Calculated properties

MgCoGaO<sub>4</sub> (Imma, #74)
functional: r2SCAN
theoretical energy gap: 1.2 eV

CuBe<sub>2</sub>AlS<sub>4</sub> (I-4, #82), Ni<sub>Cu</sub> defect
functional: the study of a defect (r2SCAN, against HSE06's band edges)
defect formation energy E<sub>f</sub> (E<sub>F</sub> at midgap, most favorable chemical potentials): 0.42 eV

Ga<sub>2</sub>Al<sub>4</sub>O<sub>9</sub> (P-3c1, #165)
functional: r2SCAN
energy gain upon hole self-trapping: 0.82 eV
hole polaron level above the VBM: 2.30 eV

In<sub>7</sub>Cl<sub>9</sub> (Pa-3, #205)
functional: r2SCAN+rVV10
shear modulus of elasticity: 9 GPa
Young's modulus E: 23 GPa

CuS2O7 (C2/c), (110) surface
functional: r2SCAN+U+rVV10
valence band maximum below the vacuum level: 9.1 eV

RhCu<sub>2</sub>Be<sub>3</sub> (P4/mmm, #123)
functional: r2SCAN
magnetization M: 0.0 μ_B/atom

ScAlO<sub>3</sub> (R3c, #161)
functional: r2SCAN
magnetization M: 0.0 μ_B/atom

La<sub>2</sub>Zr<sub>3</sub>N<sub>4</sub> (R-3m, #166)
functional: r2SCAN
formation energy from the elements: -1.6 eV/atom

CsLa<sub>2</sub>Y<sub>2</sub>Te<sub>5</sub> (R-3m, #166)
functional: r2SCAN+rVV10
ρ: 5.87 g/cm^3
atomisation energy per atom: 4.76 eV/atom
electronic density of states at the Fermi level N(E<sub>F</sub>): 0.477 per eV per atom

Hf3Sb2 (I4/mmm)
functional: r2SCAN
bulk elastic modulus: 98 GPa

AlV<sub>2</sub>O<sub>4</sub> (Pmma, #51)
functional: r2SCAN+U
remark: the magnetic order is undecided
magnetization M: 0.0 μ_B/atom

ordered ZrSe<sub>1.5</sub>S<sub>1.5</sub> (P2<sub>1</sub>/m, #11)
functional: HSE06
theoretical energy gap: 1.0 eV

KMo6Se2S10 (P-1)
functional: r2SCAN
volume per atom: 24 Å³/atom

MnInN2 (I-42d)
functional: HSE06
theoretical energy gap: 0.0 eV

ordered ZnTe<sub>0.5</sub>S<sub>0.5</sub> (I-42d, #122)
functional: r2SCAN+rVV10
bulk elastic modulus: 65 GPa

Lu3Si6N11 (P4bm)
functional: r2SCAN
shear modulus of elasticity: 95 GPa
Young's modulus E: 234 GPa